LAK on r2SCAN geometries run on indium zinc oxide (amorphous, 2 In per 1 Zn), H atom (of a hydroxyl; nearest O at 0.978 and 1.97 Å; its O has Zn at 2.13 Å (which has 5 O), In at 2.17 Å (6 O), In at 2.27 Å (6 O)) at interstitial H (charge +1; as a hydroxyl; nearest metals Zn at 2.4 Å, In at 2.5 Å, Zn at 2.5 Å, In at 2.9 Å and Zn at 3.1 Å) (remark: such values missed their lab check, which had only other elements; a learned potential made the glass) finished: quadrupole coupling C_Q of ²H = 0.258 MHz, field-gradient asymmetry η = 0.05
r2SCAN run on indium gallium oxide (amorphous, 1 In per 2 Ga), H atom (neighbours Ga at 1.69 Å (which has 4 O), In at 1.91 Å (5 O); nearest O at 2.41 and 2.56 Å) at interstitial H (charge -1; as H on metal; nearest metals Ga at 1.7 Å, In at 1.9 Å, Ga at 3.1 Å, Ga at 3.2 Å and In at 3.2 Å) (remark: such values missed their lab check, which had only other elements; a learned potential made the glass; usually not the lowest form at this charge; includes a lasting rearrangement of the glass) finished: quadrupole coupling C_Q of ²H = 0.078 MHz, field-gradient asymmetry η = 0.14
LAK on r2SCAN geometries run on gallium zinc oxide (amorphous, 1 Ga per 1 Zn), H atom (neighbours Ga at 1.66 Å (which has 3 O), Zn at 1.71 Å (2 O); nearest O at 2.83 and 2.92 Å) at an O vacancy holding one H (charge +1; as H on metal; the missing O was bonded to 2 Ga and 1 Zn; nearest metals Ga at 1.8 Å, Zn at 2.0 Å, Ga at 2.8 Å, Ga at 3.5 Å and Ga at 3.6 Å) (remark: such values missed their lab check, which had only other elements; a learned potential made the glass) finished: quadrupole coupling C_Q of ²H = 0.086 MHz, field-gradient asymmetry η = 0.17
r2SCAN run on amorphous InGaZnO_x (In/Ga/Zn molar ratio 2/3/1), H atom (neighbours Zn at 1.70 Å (which has 3 O), In at 1.91 Å (3 O); nearest O at 2.44 and 2.51 Å) at an O vacancy holding one H (charge -1; as H on metal; the missing O was bonded to 2 In, 1 Ga and 1 Zn; nearest metals In at 1.7 Å, Zn at 2.2 Å, Ga at 2.3 Å, In at 3.1 Å and Ga at 3.4 Å) (remark: such values missed their lab check, which had only other elements; a learned potential made the glass; it may ionize in a larger cell; metals trap two of the electrons, and in HSE06 such forms are almost never as stable as charge +1; the sign means little, as η is near 1) finished: quadrupole coupling C_Q of ²H = -0.036 MHz, field-gradient asymmetry η = 1
r2SCAN run on amorphous InGaZnO_x (In/Ga/Zn molar ratio 1/3/6), H atom (neighbours Zn at 1.69 Å (which has 3 O), Zn at 1.69 Å (3 O); nearest O at 2.63 and 2.71 Å) at an O vacancy holding one H (charge +1; as H on metal; the missing O was bonded to 1 Ga and 3 Zn; nearest metals Zn at 1.8 Å, Zn at 1.8 Å, Zn at 2.7 Å, Zn at 2.9 Å and Ga at 2.9 Å) (remark: such values missed their lab check, which had only other elements; a learned potential made the glass; includes a lasting rearrangement of the glass) finished: quadrupole coupling C_Q of ²H = 0.053 MHz, field-gradient asymmetry η = 0.59
LAK on r2SCAN geometries run on indium gallium oxide (amorphous, 3 In per 1 Ga), H atom (of a hydroxyl; nearest O at 1.028 and 1.59 Å; its O has In at 2.15 Å (which has 3 O), In at 2.20 Å (6 O)) at interstitial H (charge -1; as a hydroxyl; nearest metals In at 2.6 Å, In at 2.6 Å, In at 2.9 Å, In at 3.2 Å and In at 3.5 Å) (remark: such values missed their lab check, which had only other elements; a learned potential made the glass; metals trap two of the electrons, and in HSE06 such forms are almost never as stable as charge +1) finished: quadrupole coupling C_Q of ²H = 0.140 MHz, field-gradient asymmetry η = 0.20
LAK on r2SCAN geometries run on indium zinc oxide (amorphous, 1 In per 3 Zn), H atom (neighbours Zn at 1.67 Å (which has 3 O), Zn at 1.74 Å (4 O); nearest O at 2.51 and 2.56 Å) at an O vacancy with one H 2.2 Å away (charge -1; as H on metal; the missing O was bonded to 1 In and 3 Zn; the metals nearest to the vacant site are Zn at 1.6 Å, In at 1.9 Å, Zn at 2.1 Å, Zn at 2.2 Å and Zn at 3.2 Å) (remark: such values missed their lab check, which had only other elements; a learned potential made the glass; the structure isn't a minimum in HSE06; it may ionize in a larger cell; metals trap two of the electrons, and in HSE06 such forms are almost never as stable as charge +1) finished: quadrupole coupling C_Q of ²H = 0.049 MHz, field-gradient asymmetry η = 0.52
HSE06 on r2SCAN geometries run on amorphous InGaZnO_x (In/Ga/Zn molar ratio 4/1/1), H atom (of a hydroxyl; nearest O at 0.969 and 2.51 Å; its O has Zn at 2.07 Å (which has 5 O), In at 2.25 Å (6 O), In at 2.31 Å (6 O)) at interstitial H (charge -1; as a hydroxyl; nearest metals Zn at 2.4 Å, In at 2.5 Å, Zn at 2.7 Å, In at 2.8 Å and In at 3.0 Å) (remark: such values missed their lab check, which had only other elements; a learned potential made the glass; it may ionize in a larger cell; metals trap two of the electrons, and in HSE06 such forms are almost never as stable as charge +1) finished: quadrupole coupling C_Q of ²H = 0.288 MHz, field-gradient asymmetry η = 0.02